DFT results

| Compound | Symmetry | Method | Result | measured |
|---|---|---|---|---|
| cesium copper hafnium selenide (Cs<sub>2</sub>Cu<sub>2</sub>HfSe<sub>4</sub>) | #21 | r²SCAN+rVV10 shifted to the HSE06 gap | RI at 589 nm (along a) 2.50; RI at 589 nm (along b) 2.35; index of refraction along c at a wavelength of 589 nm 2.49 | - |
| C<sub>10</sub>H<sub>10</sub>N<sub>4</sub>O<sub>2</sub> | #15 | r²SCAN+rVV10 shifted to the HSE06 gap | index of refraction at 589 nm along a principal axis tilted 23° from a 1.62; RI at 589 nm (along b) 1.84; principal index of refraction at λ = 589 nm with vibration direction 48° from c 2.03 | - |
| Cs3Ta2S11 | P21/c | r²SCAN+rVV10 shifted to the HSE06 gap | principal index of refraction at λ = 589 nm with vibration direction 42° from c 2.29; RI at 589 nm (along b) 2.37; index of refraction at 589 nm along a principal axis tilted 29° from a 2.45 | - |
| Ba<sub>4</sub>Mn<sub>3</sub>CmO<sub>12</sub> | #12 | r²SCAN+U shifted to the HSE06 gap | RI at 589 nm (along b) 2.44; index of refraction at 589 nm along a principal axis tilted 34° from a 2.49; principal index of refraction at λ = 589 nm with vibration direction 54° from c 2.74 | - |
| C<sub>8</sub>H<sub>16</sub>Cu<sub>4</sub>I<sub>4</sub>S<sub>4</sub> | #85 | r²SCAN+rVV10 shifted to the HSE06 gap | ordinary refractive index at 589 nm 2.14; index of refraction along c at a wavelength of 589 nm 2.04 | - |
| Na2Ca2(CO3)3 | Amm2 | r²SCAN shifted to the HSE06 gap | RI at 589 nm (along a) 1.59; RI at 589 nm (along b) 1.62; index of refraction along c at a wavelength of 589 nm 1.57 | refractive index = 1.555 (shortite, at 589 nm, single listed index) |
| lithium nickel fluoride (Li<sub>2</sub>NiF<sub>4</sub>) | #74 | r²SCAN+U shifted to the HSE06 gap | RI at 589 nm (along a) 1.44; RI at 589 nm (along b) 1.46; index of refraction along c at a wavelength of 589 nm 1.46 | - |
| BaMgSn | P63/mmc | r²SCAN shifted to the HSE06 gap | ordinary refractive index at 589 nm 2.54; index of refraction along c at a wavelength of 589 nm 3.49 | - |
| ZnVO(PO4) | C2/c | r²SCAN+U shifted to the HSE06 gap | refractive index at 589 nm normal to the bc plane 1.77; RI at 589 nm (along b) 1.83; index of refraction along c at a wavelength of 589 nm 1.96 | - |
| thallium bismuth fluoride (Tl<sub>5</sub>BiF<sub>8</sub>) | #166 | r²SCAN shifted to the HSE06 gap | ordinary refractive index at 589 nm 1.83; index of refraction along c at a wavelength of 589 nm 1.84 | - |
| barium selenide (Ba<sub>2</sub>Se<sub>3</sub>) | #109 | r²SCAN+rVV10 shifted to the HSE06 gap | ordinary refractive index at 589 nm 2.57; index of refraction along c at a wavelength of 589 nm 2.42 | - |
| silver cadmium aluminum oxide (AgCd<sub>2</sub>AlO<sub>4</sub>) | #121 | r²SCAN shifted to the HSE06 gap | ordinary refractive index at 589 nm 2.24; index of refraction along c at a wavelength of 589 nm 2.05 | - |
| C<sub>13</sub>H<sub>20</sub>BrNO<sub>2</sub> | #2 | r²SCAN+rVV10 shifted to the HSE06 gap | n(589 nm, E nearly ⊥ ac) 1.59; principal index of refraction at λ = 589 nm with vibration direction 43° from c 1.75; index of refraction at 589 nm along a principal axis tilted 33° from a 1.83 | - |
| C<sub>6</sub>H<sub>12</sub>N<sub>2</sub>O<sub>6</sub>P<sub>2</sub>Zn<sub>2</sub> | #14 | r²SCAN+rVV10 shifted to the HSE06 gap | index of refraction at 589 nm along a principal axis tilted 10° from a 1.66; refractive index at 589 nm nearly normal to the ab plane 1.67; RI at 589 nm (along b) 1.68 | - |
| chromium molybdenum fluoride (CrMoF<sub>5</sub>) | #14 | r²SCAN+U shifted to the HSE06 gap | principal index of refraction at λ = 589 nm with vibration direction 20° from c 1.54; RI at 589 nm (along b) 1.56; index of refraction at 589 nm along a principal axis tilted 36° from a 1.56 | - |
| radium chloride (RaCl<sub>4</sub>) | #12 | r²SCAN+rVV10 shifted to the HSE06 gap | principal index of refraction at λ = 589 nm with vibration direction 60° from c 1.72; RI at 589 nm (along b) 1.76; index of refraction at 589 nm along a principal axis tilted 27° from a 2.75 | - |